{"formula": "Lu3RhO6", "sg": "R-3", "case": "substitutional Ca on the Lu site (Ca_Lu)", "xc": "the study of a defect (r²SCAN+rVV10, against HSE06's band edges, with one trapped carrier's self-interaction removed)", "ΔHf of the defect at EF = E_VBM + Eg/2 in its most favorable growth limit [eV]": -0.33}